First-principles data

DFT (r2SCAN) gives an H atom (neighbours Ga at 1.59 Å (which has 4 O), Zn at 1.83 Å (4 O); nearest O at 2.43 and 2.43 Å) at interstitial H (charge -1; as H on metal; nearest metals Ga at 1.6 Å, Zn at 1.8 Å, Ga at 2.9 Å, In at 3.0 Å and Ga at 3.2 Å) in InGaZnO₄ in the amorphous phase (remark: such values missed their lab check, which had only other elements; a learned potential made the glass; usually not the lowest form at this charge) a ²H quadrupole coupling constant C_Q of 0.081 MHz and an electric field gradient asymmetry parameter of 0.11.

DFT (r2SCAN) predicts that an H atom (neighbours Ga at 1.64 Å (which has 3 O), Ga at 1.94 Å (4 O); nearest O at 2.60 and 2.78 Å) at an O vacancy holding one H (charge +1; as H on metal; the missing O was bonded to 2 Ga and 1 Zn; nearest metals Ga at 1.9 Å, Ga at 2.0 Å, Ga at 3.2 Å, Ga at 3.3 Å and Zn at 3.5 Å) in Ga-Zn-O in the amorphous phase (Ga:Zn at. ratio 5:1) (remark: such values missed their lab check, which had only other elements; a learned potential made the glass) has a ²H quadrupole coupling constant C_Q of 0.070 MHz and an electric field gradient asymmetry parameter of 0.14.

DFT (r2SCAN) predicts that an H atom (neighbours Ga at 1.65 Å (which has 3 O), Zn at 1.94 Å (3 O); nearest O at 2.65 and 2.81 Å) at an O vacancy holding one H (charge +1; as H on metal; the missing O was bonded to 2 Ga and 2 Zn; nearest metals Ga at 1.9 Å, Zn at 2.1 Å, Zn at 2.5 Å, Ga at 3.0 Å and Zn at 3.1 Å) in amorphous In-Ga-Zn-O (In:Ga:Zn = 1:3:6) (remark: such values missed their lab check, which had only other elements; a learned potential made the glass) has a ²H quadrupole coupling constant C_Q of 0.047 MHz and an electric field gradient asymmetry parameter of 0.56.

DFT (r2SCAN) predicts that an H atom (neighbours Zn at 1.73 Å (which has 3 O), In at 1.95 Å (5 O); nearest O at 2.72 and 2.74 Å) at an O vacancy holding two H (charge +2; as one H on metal and a hydroxyl; the missing O was bonded to 4 In and 1 Zn; nearest metals Zn at 2.0 Å, In at 2.3 Å, In at 2.6 Å, In at 2.7 Å and In at 2.8 Å) in amorphous In-Zn oxide (In:Zn = 5:1) (remark: such values missed their lab check, which had only other elements; a learned potential made the glass) has a ²H quadrupole coupling constant C_Q of 0.044 MHz and an electric field gradient asymmetry parameter of 0.60.

DFT (r2SCAN) predicts that an H atom (of a hydroxyl; nearest O at 0.977 and 1.99 Å; its O has Ga at 1.97 Å (which has 4 O), Zn at 1.97 Å (4 O), In at 2.33 Å (6 O)) at interstitial H (charge -1; as a hydroxyl; nearest metals Ga at 2.4 Å, Zn at 2.5 Å, Ga at 2.8 Å, Ga at 2.9 Å and In at 3.0 Å) in amorphous In-Ga-Zn-O (In:Ga:Zn = 4:2:3) (remark: such values missed their lab check, which had only other elements; a learned potential made the glass; it may ionize in a larger cell; metals trap two of the electrons, and in HSE06 such forms are almost never as stable as charge +1; includes a lasting rearrangement of the glass) has a ²H quadrupole coupling constant C_Q of 0.259 MHz and an electric field gradient asymmetry parameter of 0.06.

LAK on r²SCAN geometries gives an H atom (neighbours Ga at 1.59 Å (which has 3 O), Ga at 1.93 Å (4 O); nearest O at 2.26 and 2.42 Å) at an O vacancy holding one H (charge -1; as H on metal; the missing O was bonded to 3 Ga; nearest metals Ga at 1.3 Å, Ga at 1.8 Å, Ga at 2.5 Å, Ga at 3.0 Å and Ga at 3.1 Å) in amorphous Ga2O3 (remark: such values missed their lab check, which had only other elements; a learned potential made the glass; metals trap two of the electrons, and in HSE06 such forms are almost never as stable as charge +1) a ²H quadrupole coupling constant C_Q of 0.074 MHz and an electric field gradient asymmetry parameter of 0.27.

LAK on r²SCAN geometries predicts that an H atom (neighbours Zn at 1.65 Å (which has 3 O), Zn at 1.87 Å (4 O); nearest O at 2.53 and 2.72 Å) at interstitial H (charge -1; as H on metal; nearest metals Zn at 1.6 Å, Zn at 1.9 Å, Zn at 2.6 Å, Zn at 2.8 Å and Zn at 2.9 Å) in amorphous In-Ga-Zn oxide (In:Ga:Zn = 1:1:4) (remark: such values missed their lab check, which had only other elements; a learned potential made the glass; usually not the lowest form at this charge; includes a lasting rearrangement of the glass) has a ²H quadrupole coupling constant C_Q of 0.056 MHz and an electric field gradient asymmetry parameter of 0.26.

LAK on r²SCAN geometries gives an H atom (of a hydroxyl; nearest O at 0.978 and 2.22 Å; its O has In at 2.27 Å (which has 6 O), In at 2.33 Å (6 O)) at interstitial H (charge +1; as a hydroxyl; nearest metals In at 2.6 Å, In at 2.8 Å, In at 2.9 Å, In at 3.2 Å and In at 3.3 Å) in In₂O₃ in the amorphous phase (remark: such values missed their lab check, which had only other elements; a learned potential made the glass) a ²H quadrupole coupling constant C_Q of 0.266 MHz and an electric field gradient asymmetry parameter of 0.04.

LAK on r²SCAN geometries gives an H atom (of a hydroxyl; nearest O at 0.988 and 1.78 Å; its O has In at 2.18 Å (which has 6 O), In at 2.21 Å (5 O), In at 2.24 Å (6 O)) at interstitial H (charge +1; as a hydroxyl; nearest metals In at 2.5 Å, In at 2.6 Å, In at 2.8 Å, In at 2.9 Å and In at 2.9 Å) in amorphous In-Ga oxide (In:Ga = 3:1) (remark: such values missed their lab check, which had only other elements; a learned potential made the glass) a ²H quadrupole coupling constant C_Q of 0.227 MHz and an electric field gradient asymmetry parameter of 0.05.

DFT (r2SCAN) predicts that an H atom (neighbours Zn at 1.64 Å (which has 3 O), In at 2.09 Å (5 O), In at 2.31 Å (4 O); nearest O at 2.36 and 2.36 Å) at interstitial H (charge -1; as H on metal; nearest metals Zn at 1.6 Å, In at 2.1 Å, In at 2.3 Å, Zn at 2.6 Å and Zn at 3.1 Å) in In-Zn-O in the amorphous phase (In:Zn at. ratio 1:1) (remark: such values missed their lab check, which had only other elements; a learned potential made the glass; usually not the lowest form at this charge; includes a lasting rearrangement of the glass) has a ²H quadrupole coupling constant C_Q of 0.046 MHz and an electric field gradient asymmetry parameter of 0.66.

HSE06 on r²SCAN geometries predicts that an H atom (neighbours Ga at 1.76 Å (which has 4 O), In at 2.08 Å (5 O); nearest O at 2.53 and 2.58 Å) at interstitial H (charge -1; as H on metal; nearest metals Ga at 1.8 Å, In at 2.1 Å, Zn at 2.6 Å, Zn at 2.7 Å and In at 3.0 Å) in amorphous In-Ga-Zn-O (In:Ga:Zn = 2:1:1) (remark: such values missed their lab check, which had only other elements; a learned potential made the glass; usually not the lowest form at this charge) has a ²H quadrupole coupling constant C_Q of 0.052 MHz and an electric field gradient asymmetry parameter of 0.18.

DFT (r2SCAN) predicts that an H atom (of a hydroxyl; nearest O at 1.018 and 1.58 Å; its O has Zn at 2.13 Å (which has 4 O), In at 2.17 Å (5 O), In at 2.39 Å (5 O)) at interstitial H (charge +1; as a hydroxyl; nearest metals In at 2.5 Å, Zn at 2.5 Å, In at 2.7 Å, In at 2.7 Å and Zn at 2.7 Å) in amorphous In-Ga-Zn-O (In:Ga:Zn = 1:1:2) (remark: such values missed their lab check, which had only other elements; a learned potential made the glass) has a ²H quadrupole coupling constant C_Q of 0.155 MHz and an electric field gradient asymmetry parameter of 0.05.

LAK on r²SCAN geometries predicts that an H atom (neighbours Ga at 1.55 Å (which has 3 O); nearest O at 2.72 and 2.84 Å) at an O vacancy holding one H (charge +1; as H on metal; the missing O was bonded to 3 Ga; nearest metals Ga at 1.7 Å, Ga at 2.7 Å, Zn at 3.2 Å, Ga at 3.3 Å and Zn at 3.5 Å) in amorphous In-Ga-Zn-O (In:Ga:Zn = 1:2:1) (remark: such values missed their lab check, which had only other elements; a learned potential made the glass) has a ²H quadrupole coupling constant C_Q of 0.081 MHz and an electric field gradient asymmetry parameter of 0.04.

HSE06 on r²SCAN geometries gives an H atom (neighbours Ga at 1.59 Å (which has 4 O); nearest O at 2.44 and 2.46 Å) at interstitial H (charge -1; as H on metal; nearest metals Ga at 1.6 Å, Ga at 2.4 Å, Zn at 2.4 Å, Zn at 2.9 Å and In at 3.2 Å) in amorphous In-Ga-Zn oxide (In:Ga:Zn = 5:1:6) (remark: such values missed their lab check, which had only other elements; a learned potential made the glass; usually not the lowest form at this charge) a ²H quadrupole coupling constant C_Q of 0.066 MHz and an electric field gradient asymmetry parameter of 0.04.

DFT (r2SCAN) predicts that an H atom (of a hydroxyl; nearest O at 0.986 and 2.76 Å; its O has In at 2.15 Å (which has 5 O), In at 2.17 Å (6 O), In at 2.35 Å (5 O)) at interstitial H (charge -1; as a hydroxyl; nearest metals In at 2.4 Å, In at 2.5 Å, In at 2.6 Å, In at 2.7 Å and In at 2.9 Å) in amorphous In-Ga-Zn-O (In:Ga:Zn = 10:1:1) (remark: such values missed their lab check, which had only other elements; a learned potential made the glass; the structure isn't a minimum in HSE06; it may ionize in a larger cell; metals trap two of the electrons, and in HSE06 such forms are almost never as stable as charge +1; includes a lasting rearrangement of the glass) has a ²H quadrupole coupling constant C_Q of 0.238 MHz and an electric field gradient asymmetry parameter of 0.07.

HSE06 on r²SCAN geometries gives an H atom (neighbours In at 1.71 Å (which has 3 O), In at 2.39 Å (5 O); nearest O at 2.37 and 2.43 Å) at an O vacancy holding two H (charge 0; as two H on metals; the missing O was bonded to 3 In and 1 Ga; nearest metals Ga at 1.9 Å, In at 2.3 Å, In at 2.3 Å, In at 2.4 Å and In at 3.5 Å) in amorphous In-Ga-Zn oxide (In:Ga:Zn = 5:1:3) (remark: such values missed their lab check, which had only other elements; a learned potential made the glass) a ²H quadrupole coupling constant C_Q of 0.060 MHz and an electric field gradient asymmetry parameter of 0.31.